| crystal | space group | case | method | absorption coefficient at 1550 nm on HSE06's bands [per μm] | electronic permittivity by independent particles on HSE06's bands |
|---|---|---|---|---|---|
| ZrSe2 | P-3m1 | wavelength: 1550 | HSE06 with independent particles | 0 | 10.87 |